Na$_2$Li$_2$BaP$_2$ [R$\bar{3}$m, #166]
functional: r2SCAN meta-GGA
remark: doubtful
hole effective mass m$_h$* harmonically averaged over directions: 0.537 m0

Au$_2$In$_2$Sb [P$\bar{3}$m1, #164], -3% uniaxial strain along [11-20]
functional: HSE06 hybrid DFT
mean atomic volume: 24.2 Å3/atom